Computed values

## IrCu3 in R-3m, no. 166
MACE-MPA-0 (machine-learned potential) results
elastic modulus C44: 54.01 GPa
Voigt-Reuss-Hill Poisson ratio ν_VRH: 0.332
aggregate compressional wave velocity VP: 4.570 km s⁻¹
vt (polycrystal): 2.295 km s⁻¹
elastic Debye temperature θD: 327.1 K

## Co2Pd3 in R-3m, no. 166
MEAM (force field) results
elastic modulus C44: 59.75 GPa
Voigt-Reuss-Hill Poisson ratio ν_VRH: 0.358
aggregate compressional wave velocity VP: 5.313 km s⁻¹
vt (polycrystal): 2.499 km s⁻¹
elastic Debye temperature θD: 352.7 K

## Ca2SF2 in I4/mmm, no. 139
PBEsol results
remark: doubtful: it relaxed to a cell whose proportions differ from the given one's by over 8%
elastic modulus C44: 6.49 GPa
Voigt-Reuss-Hill Poisson ratio ν_VRH: 0.352

## Y3NiIn5 in P-62m, no. 189
PET-OMat-S (machine-learned potential) results
elastic modulus C44: 53.03 GPa
Voigt-Reuss-Hill Poisson ratio ν_VRH: 0.260
aggregate compressional wave velocity VP: 4.020 km s⁻¹
vt (polycrystal): 2.290 km s⁻¹
elastic Debye temperature θD: 263.2 K

## HfNi2B2 in I4/mmm, no. 139
PET-OMat-S (machine-learned potential) results
elastic modulus C44: 158.6 GPa
Voigt-Reuss-Hill Poisson ratio ν_VRH: 0.259
aggregate compressional wave velocity VP: 6.367 km s⁻¹
vt (polycrystal): 3.629 km s⁻¹
elastic Debye temperature θD: 552.4 K

## HfZn3Ga3 in R-3m, no. 166
MACE-MPA-0 (machine-learned potential) results
elastic modulus C44: 41.56 GPa
Voigt-Reuss-Hill Poisson ratio ν_VRH: 0.279

## Nb2MoCo in P4/mmm, no. 123
SevenNet-l3i5 (machine-learned potential) results
elastic modulus C44: 24.28 GPa
Voigt-Reuss-Hill Poisson ratio ν_VRH: 0.444
aggregate compressional wave velocity VP: 5.184 km s⁻¹
vt (polycrystal): 1.649 km s⁻¹
elastic Debye temperature θD: 221.6 K

## Sc3GeN in P4/mbm, no. 127
PET-MAD-S 1.6 (machine-learned potential) results
elastic modulus C44: 58.16 GPa
Voigt-Reuss-Hill Poisson ratio ν_VRH: 0.269
aggregate compressional wave velocity VP: 6.614 km s⁻¹
vt (polycrystal): 3.716 km s⁻¹
elastic Debye temperature θD: 485.0 K

## VWCr2 in Fm-3m, no. 225
PBEsol results
elastic modulus C44: 89.45 GPa
Voigt-Reuss-Hill Poisson ratio ν_VRH: 0.315
aggregate compressional wave velocity VP: 6.212 km s⁻¹
vt (polycrystal): 3.228 km s⁻¹
elastic Debye temperature θD: 460.7 K

## Ca2AgCu3P4 in P-4m2
MACE-MPA-0 (machine-learned potential) results
elastic modulus C44: 27.41 GPa
Voigt-Reuss-Hill Poisson ratio ν_VRH: 0.345

## Cd3Zn2S3Te2 in I-4m2, no. 119
PET-OMat-S+D3(BJ) (machine-learned potential) results
elastic modulus C44: 22.25 GPa
Voigt-Reuss-Hill Poisson ratio ν_VRH: 0.351
aggregate compressional wave velocity VP: 3.867 km s⁻¹
vt (polycrystal): 1.851 km s⁻¹
elastic Debye temperature θD: 208.4 K

## La2Ta2O5Se2 in I4/mmm, no. 139
MACE-MPA-0 (machine-learned potential) results
elastic modulus C44: 19.57 GPa
Voigt-Reuss-Hill Poisson ratio ν_VRH: 0.288
aggregate compressional wave velocity VP: 4.187 km s⁻¹
vt (polycrystal): 2.283 km s⁻¹
elastic Debye temperature θD: 290.6 K

## Ba2SrSb2 in P-3m1, no. 164
SevenNet-0 (machine-learned potential) results
elastic modulus C44: 9.53 GPa
Voigt-Reuss-Hill Poisson ratio ν_VRH: 0.380
aggregate compressional wave velocity VP: 2.625 km s⁻¹
vt (polycrystal): 1.154 km s⁻¹
elastic Debye temperature θD: 109.9 K

## TiNb2Ga2 in P4/mbm, no. 127
MACE-MPA-0 (machine-learned potential) results
elastic modulus C44: 118.9 GPa
Voigt-Reuss-Hill Poisson ratio ν_VRH: 0.270
aggregate compressional wave velocity VP: 6.138 km s⁻¹
vt (polycrystal): 3.448 km s⁻¹
elastic Debye temperature θD: 445.7 K

## Ga4NPAs2 in I-42m, no. 121
GFN1-xTB (tight binding) results
elastic modulus C44: 44.29 GPa
Voigt-Reuss-Hill Poisson ratio ν_VRH: 0.272
empirical-model Hv: 5.490 GPa
aggregate compressional wave velocity VP: 4.892 km s⁻¹
vt (polycrystal): 2.740 km s⁻¹
elastic Debye temperature θD: 332.8 K

## BaAg2Al in R-3m, no. 166
MACE-MPA-0 (machine-learned potential) results
elastic modulus C44: 11.55 GPa
Voigt-Reuss-Hill Poisson ratio ν_VRH: 0.275
aggregate compressional wave velocity VP: 3.296 km s⁻¹
vt (polycrystal): 1.836 km s⁻¹
elastic Debye temperature θD: 201.6 K